We ran HSE06 on r2SCAN geometries on an O atom (bonded to 1 In, 2 Ga and 1 Zn; 2.98 Å from the defect) at an O vacancy (charge 0; the missing O was bonded to 1 In, 1 Ga and 1 Zn; nearest metals Zn at 1.7 Å, Ga at 1.7 Å, In at 2.5 Å, Ga at 2.6 Å and In at 2.9 Å) in amorphous InGaZnO4 (remark: such values missed their lab check; a learned potential made the glass; includes a lasting rearrangement of the glass) and found that its quadrupole coupling C_Q of ¹⁷O is 2.22 MHz.